Simulation summary

GaAs, O–As defect pair (O_As–As_Ga) by DFT-r2SCAN => metastable (0/-1) level relative to the valence band maximum 0.85 eV
ordered In₀.₅Ga₀.₅As (space group I4̄2d), vacancy on the As sublattice (V_As) by DD-RSH-CAM => (+1/0) level relative to the valence band maximum 0.99 eV, (+1/0) level's depth below the conduction band minimum 0.00 eV